Calculated properties

- tetragonal (P42/nmc) HfO2 with Ce on 18.8% of the cation sites, stress-free, one quasi-random Hf26Ce6O64 cell: LDA (remark: the same calculation in r2SCAN+rVV10 missed its lab check; the tetragonal cell is distorted, and is tetragonal only on average) energy relative to the polar Pca21 phase 6.3 meV per formula unit
- amorphous 2:2:1 indium-gallium-zinc oxide, O atom (bonded to 1 In, 1 Ga and 1 Zn; 2.74 Å from the defect) at interstitial H (charge +1; as a hydroxyl; nearest metals Ga at 2.3 Å, Ga at 2.5 Å, Zn at 2.6 Å, In at 2.7 Å and Zn at 3.2 Å): r²SCAN (remark: such values missed their lab check; a learned potential made the glass) quadrupole coupling C_Q of ¹⁷O 5.43 MHz, field-gradient asymmetry η 0.65
- SrTiO3 perovskite, fully relaxed, space group R3c, pseudocubic a ≤ b ≤ c, single-domain response at constant strain, 0 K: GGA-PBEsol (remark: the same calculation in r2SCAN+rVV10 missed its lab check; a very soft mode makes the permittivity uncertain along one axis; functionals disagree on whether it's polar; the soft mode is very sensitive to the pseudopotentials; the cell is polar, so this may be a frozen ferroelectric's response; its symmetry isn't settled; omits the quantum motion that keeps real SrTiO3 non-polar) lowest principal static permittivity 158, middle principal static permittivity 385, highest principal static permittivity 419
- the aqueous cleavage of the Si-Cl bond of SiCl(OH)2-Cl by HF, 3 further explicit waters, etchant at 1 mol/L, associative path: DLPNO-CCSD(T)/CBS//B3LYP-D4 plus ωB97M-V/SMD solvation (remark: this method missed its lab check) Gibbs energy barrier at 25 °C (largest rise from the reactants or any minimum reached first) 54.2 kJ/mol, log10 of the Eyring rate per bond in s⁻¹ (25 °C, 1 mol/L of etchant) 3.3
- gas-phase reaction IrF6 + HI → IrF5I + HF: r2SCAN-D4//ωB97X-D3(BJ) (remark: the same calculation in ωB97M-V missed its lab check on activation energies; strong spin-orbit coupling is left out) transition-state enthalpy at 298 K (relative to the separated reactants, quartet path, step 1 of 2) 27.5 kJ/mol
- electron-induced cleavage of a free GeF(OH)2 molecule into neutral GeF(OH), the OH⁺ fragment ion and 2 outgoing electrons: r2SCAN-D4//ωB97X-D3(BJ) (remark: not checked against measurements) thermochemical threshold energy at 0 K 15.09 eV
- the reaction CH3Br* → CH3* + Br* on Si-terminated tetragonal WSi2(112): r2SCAN+rVV10//rev-vdW-DF2 (remark: not checked against measurements) reaction energy (each species adsorbed separately) -2.60 eV
- clean molybdenum (110) surface, reaction MoOCl4 → MoOCl3* + Cl* at a full inhibitor layer of aniline (bound by aniline → C6H6N* + ½ H2; 2.6 per nm²), 1.54 nm² supercell, gas pressure 10 Pa: transition-state theory on rev-vdW-DF2//r2SCAN+rVV10 (remark: not checked against measurements; each molecule is taken to wait as the bound ion; from a constrained structure, not a true saddle; the adsorbed precursor is ionized, so this holds only at about one per cell; the inhibitors move aside, over an unknown barrier; the top may be a constrained point on the way into the layer; with estimated vibrations) log10 of the rate constant of the reaction from the adsorbed state in s⁻¹ (400 °C) -3.9
- gas-phase reaction GeCl3(NHEt) → GeHCl3 + HN=CHMe: r2SCAN-D4//PBE0-D3(BJ) (remark: not checked against measurements) reaction enthalpy at 298 K 113.1 kJ/mol
- amorphous Al2O3 with 7.2 OH per nm², reaction O-[C2H5]* + MoCl5 → O-MoCl4* + [C2H5]Cl at a full inhibitor layer of iodoethane (bound by EtI + H* → C2H5* + HI; 4.5 per nm²), 1.11 nm² cell, gas at 10 Pa: transition-state theory on r2SCAN+rVV10 (remark: not checked against measurements; from a constrained structure, not a true saddle; one patch of a glass that a learned potential made; the slab has a lower form; with estimated vibrations) log10 of the prefactor of the reaction from the adsorbed state in s⁻¹ (400 °C) 13.2, log10 of the rate constant of the reaction from the adsorbed state in s⁻¹ (400 °C) -9.0
- antimony-doped R3m InGaZnO4 with a dopant concentration of 1.4×10²¹ cm⁻³ (11.1% of the zinc sites), Ga and Zn ordered into separate layers, periodic impurities in the neutral charge state, lattice vectors from r2SCAN before doping, SOC off: HSE06 on r2SCAN geometries (remark: this method missed its lab check) calculated change in the band gap on doping (between the host-like band edges) 0.485 eV
- SnAuLa (space group #186), r²SCAN geometry: r²SCAN (remark: its Fermi surface is small, so slight doping could change this greatly) ballistic conductance per area (across the (0001) plane) 0.0200 ×10¹⁵ S/m², ballistic conductance per area (across the (10-10) plane) 0.0307 ×10¹⁵ S/m², ballistic conductance per area (across the (11-20) plane) 0.0305 ×10¹⁵ S/m², ballistic conductance per area (across the (10-11) plane) 0.0291 ×10¹⁵ S/m²
- dehydrated amorphous SiO2 with 1.4 free OH groups per nm² and strained, exposed Si atoms, GeCl4 adsorbed, cell footprint 1.45 nm²: transition-state theory on r2SCAN+rVV10 (remark: not checked against measurements; one patch of a glass that a learned potential made; the slab has a lower form) Arrhenius activation energy of molecular desorption (250 °C) 0.46 eV, log10 of the prefactor of molecular desorption in s⁻¹ (250 °C) 16.0, log10 of the rate constant of molecular desorption in s⁻¹ (150 °C) 10.5, log10 of the rate constant of molecular desorption in s⁻¹ (250 °C) 11.6, log10 of the rate constant of molecular desorption in s⁻¹ (350 °C) 12.3, log10 of the rate constant of molecular desorption in s⁻¹ (450 °C) 12.7
- the gas-phase ligand exchange TiCl4 + SiH(CH3)3 → TiHCl3 + SiCl(CH3)3: PBE0-D3(BJ)//ωB97X-D3(BJ) (remark: not checked against measurements) reaction enthalpy at 298 K 59.7 kJ/mol
- gallium mononitride, complex formed by P incorporated on the N sublattice and a F interstitial defect, charge 0, spin 1/2, about Cs symmetry, nucleus: P with 1 F at 2.07 Å and 4 Ga at 2.25 to 2.35 Å, part of the defect and with the most spin: HSE (remark: this charge is never the stable one) net spin on the atom (in its Voronoi cell) 0.403 electrons, net s spin on the atom (in its PAW sphere) 0.013 electrons, net p spin on the atom (in its PAW sphere) 0.253 electrons, net d spin on the atom (in its PAW sphere) 0.017 electrons
- As in place of one Si atom 1.4 Å below the Si-terminated MnP-type RhSi(011) surface, axes b < a < c: rev-vdW-DF2 height of As above the clean surface's top atoms -1.35 Å, displacement of As from the lattice site 0.12 Å, distance from As to the nearest Rh 2.44 Å, distance from As to the nearest Si 2.59 Å, Bader charge of As 0.06 e, largest displacement of a host atom 0.20 Å
- a shorted capacitor of tetragonal (P4mm) BaTiO3 (001) between RuO2-ended SrRuO3(001) electrodes, 17 cation planes thick, ending in BaO, cubic perovskite SrRuO3 strained to fit the film, abrupt single-domain model, with Sr in place of all the outermost cations at its top interface: PBEsol on r2SCAN+rVV10 geometries (remark: not checked against measurements; sensitive to spin; a band edge may be pinned at the Fermi level; such voltages were far off in lab checks, mostly with the wrong sign) built-in voltage (top electron barrier minus bottom, at zero displacement field) 0.06 V
- amorphous HfO2 on amorphous SiO2, O atom (bonded to 4 Hf at 2.15 to 2.33 Å; 2.2 Å into the amorphous HfO2 from the interface) in a stack: HSE06 ΔSCF (remark: atoms' shifts narrowly missed their lab check; one small model of the interface) core-level O 1s binding-energy shift (relative to the mean line inside the amorphous HfO2) 0.00 eV
- ScAl7N8 (space group Cm), Mg on Sc's site, an ordered alloy: HSE (remark: not checked against measurements) zero phonon line (electron capture at charge 0) 4.52 eV, relaxation energy (electron capture at charge 0) 0.73 eV, mean phonon energy (electron capture at charge 0) 74 meV, lower bound on the Huang Rhys factor (electron capture at charge 0) 9.9, classical barrier to nonradiative capture (electron capture at charge 0) 4.90 eV, emission peak if radiative (electron capture at charge 0) 3.79 eV
- c-C(CH3)(NCH3)N(CH3)Si/Ru(10-11): RPBE//rev-vdW-DF2 (remark: the same calculation in rev-vdW-DF2 missed its lab check; a pose with a barely broken bond is lower; some starts fell apart, so it may be short-lived) formation energy (against CH4(g), NH3(g), SiH4(g) and H2(g)) 3.43 eV
- bare Au(111), ordered monolayer of the thiol C2H6S (R-SH → RS* + ½ H2, R = ethyl), 3.92 molecules per nm², 2 per cell: optB88-vdW on rev-vdW-DF2 geometries (remark: not checked against measurements; noisy by about 0.05 eV; without the herringbone reconstruction) work function of the uncoated surface 5.50 eV
- an adlayer of dmap on Ni-terminated δ-Ni2Si(100) (axes b < a < c), 1.05 nm² cell, dmap: 1-dimethylamino-2-propoxide: optB88-vdW//rev-vdW-DF2 (remark: not checked against measurements; a forced packing, past saturation) mean formation energy per adsorbate (4.8 per nm², against CH4(g), H2O(g), NH3(g) and H2(g)) 3.92 eV
- wurtzite AlN with 16.7% Mg and 16.7% Ti on the cation sublattice, (0001) film, εxx = εyy = -3%, single SQS cell (Al32Mg8Ti8N48): r2SCAN+rVV10 mean Bader charge of Al 2.50 e, mean Bader charge of Mg 1.69 e, mean Bader charge of Ti 2.02 e, mean Bader charge of N -2.29 e
- gaseous NiCl2(NHMe2), name: dichloro(dimethylamine)nickel: r2SCAN-D4//ωB97X-D3(BJ) (remark: the singlet is spin-contaminated, so the true gap may differ much) electronic energy of the singlet relative to the triplet 0.40 eV